* clean hexagonal La2O3(0001), surface O atom (bonded to H and 3 La; donating an H bond to Br; 0.4 Å above the adsorbate-free surface's top heavy atom) beside reacted HBr (split into Br (on La) and H (on O)), areal coverage of 0.83 per square nanometer: PBEsol ΔSCF on r2SCAN+rVV10 geometries (remark: its lab check passed, but had no case like this; other products may be lower; a little less sure, as it converged slowly) binding energy Eb of the oxygen 1s level with respect to the vacuum level of the surface without adsorbates (calibrated to one measured line) 535.68 eV
* bare w-ZnO(10-10), surface O atom (bonded to 2 Zn, and to Mo of the adsorbate; 0.1 Å above the adsorbate-free surface's top heavy atom; one of 2 alike) beside reacted MoO2Cl2 (split into ClMoO2 (on O and Zn) and Cl (on Zn)), areal coverage of 0.75 per square nanometer: r2SCAN ΔSCF on r2SCAN+rVV10 geometries (remark: its lab check passed, but had no case like this; other products may be lower) binding energy Eb of the oxygen 1s level with respect to the vacuum level of the surface without adsorbates (calibrated to one measured line) 535.39 eV, O 1s relative binding energy (substrate line set to zero) -0.08 eV, O 1s BE shift from the substrate line (initial-state part only) -0.05 eV, final-state (screening) contribution to the O 1s binding energy shift from the substrate line -0.03 eV
* Si(111) surface with each outermost Si atom capped by one Cl atom, O atom (bonded to 2 Si of the surface) of reacted H2O2 (split into H2O (with no bond to the surface) and O (on Si)), areal coverage of 0.87 per square nanometer: HSE06 ΔSCF on r2SCAN+rVV10 geometries (remark: other products may be lower) binding energy Eb of the oxygen 1s level with respect to the vacuum level of the surface without adsorbates (calibrated to one measured line) 536.74 eV
* bare Si0.5Ge0.5(100), with buckled dimers (p(2×2)), O atom (bonded to 2 Si of the surface; one of 3 alike) of reacted O3 (split into 3 × O (on Si)), coverage 0.82 per nm²: r2SCAN ΔSCF on r2SCAN+rVV10 geometries (remark: one random arrangement of the alloy; other products may be lower) binding energy Eb of the oxygen 1s level with respect to the vacuum level of the surface without adsorbates (calibrated to one measured line) 536.09 eV
* hydroxyl-covered monoclinic HfO2(001) with a bridging OH density of 7.6 × 10¹⁴ cm⁻², O atom (in MoO2; bonded to Mo) of the adsorbed product of the step O-H* + O-MoO2Cl* → (O)2MoO2* + HCl (earlier: MoO2Cl2 binds at O-H and loses Cl as HCl), areal coverage of 0.95 per square nanometer: HSE06 ΔSCF on r2SCAN+rVV10 geometries (remark: its lab check passed, but had no case like this; the product may have lower forms) binding energy Eb of the oxygen 1s level with respect to the vacuum level of the surface without adsorbates (calibrated to one measured line) 535.91 eV, O 1s relative binding energy (substrate line set to zero) 0.60 eV
* low-cristobalite SiO2 (101) facet terminated by single silanols at 4.9/nm², O atom (in C2H6O3P; bonded to P; accepting 2 H bonds from O) of the adsorbed product of the step O-H* + PO(OMe)3 → O-PO(OMe)2* + MeOH, areal coverage of 0.61 per square nanometer: PBEsol ΔSCF on r2SCAN+rVV10 geometries (remark: its lab check passed, but had no case like this; the product may have lower forms) binding energy Eb of the oxygen 1s level with respect to the vacuum level of the surface without adsorbates (calibrated to one measured line) 537.51 eV, O 1s relative binding energy (substrate line set to zero) -0.43 eV
* Al2O3 (amorphous, bare surface), surface O atom (bonded to H and 2 Al; level with the adsorbate-free surface's top heavy atom) beside reacted EtSH (split into C2H5S (on Al) and H (on O)), areal coverage of 0.90 per square nanometer: PBEsol ΔSCF on r2SCAN+rVV10 geometries (remark: its lab check passed, but had no case like this; one small patch, and a learned potential made the glass; other products may be lower) binding energy Eb of the oxygen 1s level with respect to the vacuum level of the surface without adsorbates (calibrated to one measured line) 538.77 eV, O 1s relative binding energy (substrate line set to zero) 1.88 eV
* pristine (-111) facet of m-ZrO2, O atom (bonded to Mo) of intact adsorbed MoOCl4, areal coverage of 0.75 per square nanometer: PBEsol ΔSCF on r2SCAN+rVV10 geometries (remark: its lab check passed, but had no case like this; partly dissociated, with a bond stretched by over 18%) binding energy Eb of the oxygen 1s level with respect to the vacuum level of the surface without adsorbates (calibrated to one measured line) 536.60 eV, O 1s relative binding energy (substrate line set to zero) 1.26 eV
* bare β-Ga2O3(010), O atom (bonded to H and C; donating an H bond to O) of intact adsorbed acetic acid, coverage 0.73 per nm²: r2SCAN ΔSCF on r2SCAN+rVV10 geometries (remark: its lab check passed, but had no case like this; the surface is metastable, as it has a lower form; at best metastable, as a reacted form is lower; a bond of the surface opens) binding energy Eb of the oxygen 1s level with respect to the vacuum level of the surface without adsorbates (calibrated to one measured line) 537.51 eV, O 1s relative binding energy (substrate line set to zero) 1.17 eV, O 1s BE shift from the substrate line (initial-state part only) -0.09 eV, final-state (screening) contribution to the O 1s binding energy shift from the substrate line 1.26 eV
* Ru(0001) (clean surface), O atom (bonded to H and C, and to Ru of the surface) of intact adsorbed tBuOH, areal coverage of 0.99 per square nanometer: PBEsol ΔSCF on r2SCAN+rVV10 geometries (remark: its lab check passed, but had no case like this) O 1s binding energy (referenced to the Fermi level, calibrated to one measured line) 532.72 eV
* hydroxylated anatase TiO2(001), with 4.7 terminal OH per nm², surface O atom (bonded to 2 Ti, and to Mo of the adsorbate; 0.9 Å below the adsorbate-free surface's top heavy atom) beside intact adsorbed MoO2Cl2, coverage 0.78 per nm²: r2SCAN ΔSCF on r2SCAN+rVV10 geometries (remark: its lab check passed, but had no case like this; the real surface's full reconstruction is left out) binding energy Eb of the oxygen 1s level with respect to the vacuum level of the surface without adsorbates (calibrated to one measured line) 536.47 eV, O 1s relative binding energy (substrate line set to zero) 0.82 eV, O 1s BE shift from the substrate line (initial-state part only) 0.59 eV, final-state (screening) contribution to the O 1s binding energy shift from the substrate line 0.23 eV
* GaN(10-10), with one F on each top Ga and one H on each top N, O atom (in Cl2MoO2; bonded to Mo, and to Ga of the surface) of reacted MoO2Cl2 (turned into Cl2FMoO2 (with F from the slab, on F and Ga)), areal coverage of 1.01 per square nanometer: PBEsol ΔSCF on r2SCAN+rVV10 geometries (remark: its lab check passed, but had no case like this; other products may be lower) binding energy Eb of the oxygen 1s level with respect to the vacuum level of the surface without adsorbates (calibrated to one measured line) 537.04 eV
* β-Si3N4(0001) with 6.0 NH2 and 6.0 NH per nm², O atom (in a molecule with no bond to the surface; bonded to C and Si; accepting an H bond from N; one of 3 alike) of intact adsorbed SiPh(OMe)3, coverage 0.67 per nm²: HSE06 ΔSCF on r2SCAN+rVV10 geometries (remark: its lab check passed, but had no case like this) binding energy Eb of the oxygen 1s level with respect to the vacuum level of the surface without adsorbates (calibrated to one measured line) 537.01 eV